DFT results

[TASK on r2SCAN+rVV10 geometries] HfS2 (P-3m1) with Cl on 2.08% of the S sites (6.2×10²⁰ cm⁻³), bulk layered crystal, periodic array of neutral dopants, at the undoped r2SCAN+rVV10 lattice, no spin-orbit coupling (remark: the same calculation in HSE06 missed its lab check): calculated doping-induced band gap change between the host-like band edges = 0.026 eV
[LAK on r2SCAN geometries] cubic SrTiO3 (Pm-3m) with Hf on 12.5% of the Ti sites (2.1×10²¹ cm⁻³), periodic array of neutral dopants, at the undoped r2SCAN lattice, no spin-orbit coupling (remark: the same calculation in HSE06 missed its lab check; forms that distort the whole host were lower): calculated doping-induced band gap change between the host-like band edges = 0.104 eV
[TASK on r2SCAN geometries] MgZnO2 (Pmc21) with Al on 6.25% of the Mg sites (1.3×10²¹ cm⁻³), ordered alloy, periodic array of neutral dopants, at the undoped r2SCAN lattice, no spin-orbit coupling (remark: the same calculation in HSE06 missed its lab check): calculated doping-induced band gap change between the host-like band edges = -0.123 eV
[LAK on r2SCAN geometries] Na-doped ZnSe (F-43m, 3.4×10²⁰ cm⁻³, 1.56% of Zn sites substituted), neutral dopants in a periodic supercell, undoped r2SCAN lattice parameters, without SOC (remark: the same calculation in HSE06 missed its lab check): calculated doping-induced band gap change between the host-like band edges = -0.006 eV
[LAK on r2SCAN+rVV10 geometries] γ-InSe (R3m) with Cd on 6.25% of the In sites (1.1×10²¹ cm⁻³), bulk layered crystal, periodic array of neutral dopants, site beside 3 Se and 1 In (in its layer's lower half, along z), at the undoped r2SCAN+rVV10 lattice, site symmetry 3m, no spin-orbit coupling (remark: the same calculation in HSE06 missed its lab check; another form is close in energy, and other methods may prefer it): calculated doping-induced band gap change between the host-like band edges = -0.066 eV
[TASK on r2SCAN geometries] Li-doped CdTe (F-43m, 2.3×10²⁰ cm⁻³, 1.56% of Cd sites substituted), periodic doping, neutral charge state, lattice vectors held at pristine r2SCAN+rVV10 values, SOC off (remark: the same calculation in HSE06 missed its lab check): calculated doping-induced band gap change between the host-like band edges = 0.026 eV
[TASK on r2SCAN geometries] Zn2SnO4 (P4122) with Al at 3.12% of the Zn positions and a dopant density of 7.7×10^20 cm^-3, neutral dopant in a periodic supercell, site coordinated by 6 O, undoped r2SCAN lattice parameters, without SOC (remark: the same calculation in HSE06 missed its lab check): calculated doping-induced band gap change between the host-like band edges = -0.050 eV
[r2SCAN] Si-doped GaP (F-43m, 6.25% of Ga sites substituted, 1.5×10²¹ cm⁻³), neutral dopants in a periodic supercell, undoped r2SCAN lattice parameters, without SOC (remark: the same calculation in HSE06 missed its lab check): calculated doping-induced band gap change between the host-like band edges = -0.045 eV
[TASK on r2SCAN geometries] anatase TiO2 (I41/amd) with H on 1.56% of the O sites (9.1×10²⁰ cm⁻³), periodic array of neutral dopants, at the undoped r2SCAN lattice, no spin-orbit coupling (remark: the same calculation in HSE06 missed its lab check): calculated doping-induced band gap change between the host-like band edges = 0.099 eV
[HSE06 on r2SCAN+rVV10 geometries] 2H-stacked MoSe2 (P63/mmc) in which tungsten substitutes for 4.17% of the molybdenum atoms (impurity density 6.7×10²⁰ cm⁻³), periodically doped bulk layered solid, neutral dopants, cell held at the pristine r2SCAN+rVV10 size and shape, no spin-orbit interaction (remark: this method missed its lab check): calculated doping-induced band gap change between the host-like band edges = 0.004 eV
[r2SCAN] beta-Ga2O3 (C2/m) containing 1.6×10²¹ vanadium atoms per cubic centimeter in place of 4.17% of its gallium atoms, dopants: neutral and periodic, site neighbors: 6 O, lattice: undoped r2SCAN, site symmetry: m, SOC: off (remark: not checked against measurements; other states lie between the host-like edges): calculated doping-induced band gap change between the host-like band edges = 0.130 eV
[LAK on r2SCAN geometries] Cl-doped wurtzite CdSe (P6₃mc) with Cl on 2.78% of the Se sites (4.9×10²⁰ cm⁻³), periodic doping, neutral charge state, lattice vectors held at pristine r2SCAN+rVV10 values, SOC off (remark: the same calculation in HSE06 missed its lab check): calculated doping-induced band gap change between the host-like band edges = -0.039 eV
[TASK on r2SCAN geometries] Zn2SnO4 (P4122) with Si at 3.12% of the Zn positions and a dopant density of 7.7×10^20 cm^-3, ordered neutral dopants, site CN = 4 (O neighbors), undoped-host lattice (r2SCAN), site sym. 2, w/o SOC (remark: the same calculation in HSE06 missed its lab check; another form is close in energy, and other methods may prefer it): calculated doping-induced band gap change between the host-like band edges = -0.147 eV
[HSE06 on r2SCAN geometries] ZnTe (F-43m) with P on 6.25% of the Te sites (1.1×10²¹ cm⁻³), periodic array of neutral dopants, at the undoped r2SCAN+rVV10 lattice, no spin-orbit coupling (remark: this method missed its lab check): calculated doping-induced band gap change between the host-like band edges = -0.089 eV